Simulation summary

crystal & space group & case & method & remark & result \\
\hline
CoFeGaSi & F-43m, #216 & - & DFT-PBEsol & - & average DOS within approximately ±0.2 eV of the Fermi level 0.598 states/eV per atom; Fermi-surface average of v$_F$ 2.254 10⁵ m/s; G$_{Hill}$ 95.73 GPa; VRH Young's modulus 252.0 GPa; elastic tensor component C$_{11}$ 333.3 GPa; elastic tensor component C$_{12}$ 176.2 GPa \\
Ag3AsO4 & P-43n & Ta substituting for As, 1 in 4 & MACE-MPA-0 (machine-learned potential) & - & substitutional energy -4.30 eV \\
CoFeGaZr & F-43m, #216 & neutral antisite Co on the Zr sublattice (CoZr), 32-atom supercell & DFT-PBEsol & - & mean outward relaxation of the nearest neighbours around the defect -0.122 angstrom; displacement d$_{max}$ of the most displaced host atom 0.174 angstrom \\
Ca$_4$Po$_3$Te & Pm-3m, #221 & - & WC & doubtful: it includes the strain energy of another functional's geometry & excess enthalpy over a mechanical mixture of Fm-3m CaPo and Fm-3m CaTe 4.565 meV atom⁻¹ \\